Calculated properties

Bi substituting for Sn in AgSn2Sb (R-3m) (1 in 14) was studied in r2SCAN+SOC (remark: doubtful: it includes the strain energy of another functional's geometry), where its ΔE_sub equals 0.04 eV.

Within r2SCAN, gold incorporated on the cadmium sublattice (Au_Cd) (site 1 of 2) in CdHg2Te3 (Pm) (1 out of 4) is found to have a calculated occupied-unoccupied gap of 0.000 eV.

Within PBEsol+D3, oxygen incorporated on the fluorine sublattice (O_F) (site 1 of 3) in copper silicofluoride (P-1) (with 4.17% oxygen) (remark: doubtful) is found to have a total spin magnetic moment of the cell of 1 μ_B and a maximum local spin moment of 0.743 μ_B.

Within r2SCAN, the (100) surface of CsPbCl2Br (P4/mbm) (7.7 Å film) is found to have a surface formation energy of 0.13 J m-2.

The (1 0 0) surface plane of LaSeCl (Pnma) (d_slab = 15.0 Å) was studied in HSE06, where its E_vac − E_VBM equals 6.34 eV.

ordered Ta2.5Nb2.5W (C2/m) was studied in HSE06, where its N(E) within ~0.4 eV of E_F equals 0.941 states/eV per atom.

Germanium incorporated on the boron sublattice (Ge_B) in SrGa2B2O7 (R32) (1 out of 8) was studied in r2SCAN+rVV10, where its total spin magnetic moment of the cell equals 1 μ_B and its maximum local spin moment equals 0.134 μ_B.

Arsenic incorporated on the tin sublattice (As_Sn) in α-stannous sulfide (1 out of 16) was studied in SevenNet-l3i5 (machine-learned potential), where its ΔE_sub equals 1.02 eV.